We ran r2SCAN+rVV10 on C$_{16}$H$_{12}$N$_6$Pd (P2$_1$/c, no. 14) and found that its average QTAIM charge of Pd is 0.84 e, its average QTAIM charge of C is 0.22 e, its average QTAIM charge of N is -0.91 e and its average QTAIM charge of H is 0.09 e.
When Be$_7$Rh$_5$ (Immm, no. 71) is calculated with r2SCAN, the real part of the dielectric function at 633 nm is 1.8 and the imaginary part of the dielectric function at 633 nm is 19.
When Br$_6$DyPbTl (P$\bar{3}$1c, no. 163) is calculated with r2SCAN+rVV10, the number of electrons in occupied 5d states per Dy atom is 1.7, the number of electrons in occupied 4p states per Br atom is 5.4 and the DOS-weighted average of E − E$_{VBM}$ over occupied Br 4p states is -1.85 eV.
We ran r2SCAN on InPtRuZr (F$\bar{4}$3m, no. 216) and found that its atomic volume is 17.4 A^3/atom.
When AgPd$_3$Ti$_2$ (P4mm, no. 99) is calculated with r2SCAN, the CIELAB lightness is 76, the colour parameter a* is -1, the b* value is 0.00 and the metric chroma C*$_{ab}$ is 1.
We ran r2SCAN on CuGa$_2$LaRu (P4/nmm, no. 129) and found that its interband part of Im ε(ω) at a photon energy of 3 eV is 11 and its interband part of Im ε(ω) at a photon energy of 5 eV is 6.9.
When LaNa$_3$Pu$_2$Se$_6$ (C2/m, no. 12) is calculated with HSE06, the computed minimum direct band gap is 2.23 eV.
We ran r2SCAN+rVV10 on Cl$_7$PaRb$_2$ (C2/c, no. 15) and found that its DOS-weighted average of E − E$_{VBM}$ over occupied Cl 3p states is -1.56 eV.